DFT results

We ran HSE06+D3 on YHTeSe (#6) and found that its volume is 28 Å³/atom.
When K2In2Si3GeO12 (P1) is calculated with r2SCAN+D3(BJ) (remark: doubtful: it includes the strain energy of another functional's geometry), the energy of formation is -2.5 eV/atom.
We ran rMS-RPBEl on NaSr2AsO (#123) and found that its volume is 24 Å³/atom.
When TaNb2Mn (Immm) is calculated with r2SCAN+rVV10 (remark: doubtful: it includes the strain energy of another functional's geometry), the energy of formation is 0.0 eV/atom.
We ran PBEsol on Ni9Cu2Ag (#12) (remark: doubtful: it relaxed to a cell whose proportions differ from the given one's by over 8%) and found that its density of states within about 0.4 eV of the Fermi level is 1.292 states/eV per atom, its spin polarisation near the Fermi level is -58.74 %, its shear modulus (Hill average) is 82.36 GPa, its Young's modulus (Hill average) is 217.8 GPa, its highest zone-centre vibration of the computed cell is 300.7 cm⁻¹ and its largest spin moment on one atom is 0.673 μB.
When Ta4GeSn3 (#65) is calculated with HSE06 (remark: without LO-TO splitting), the top optical phonon is 221 cm-1.
When In2Al5As4P3 (#160) is calculated with r2SCAN+SOC (remark: doubtful: it includes the strain energy of another functional's geometry), the energy of formation is -0.6 eV/atom.
When Sn3HfO8 (#71) is calculated with r2SCAN, the density is 7.494 g/cm³, the mean distance to the nearest neighbour is 2.064 Å, the lattice constant a is 6.417 Å, the lattice constant b is 6.752 Å, the lattice constant c is 6.777 Å and the mean distance from the Hf site to its 6 nearest neighbours is 2.081 Å.
When Ca2Pd3As (#166) is calculated with r2SCAN, the energy of formation is -0.8 eV/atom.
We ran PBEsol on Ta5Sn (#65) (remark: without LO-TO splitting) and found that its top optical phonon is 213 cm-1.
When Re2CoAl3 (#123) is calculated with PBEsol, the energy of formation is -0.2 eV/atom.
We ran PET-MAD-S 1.6 (machine-learned potential) on Sr3NF3 (#221) (remark: without LO-TO splitting) and found that its top optical phonon is 297 cm-1.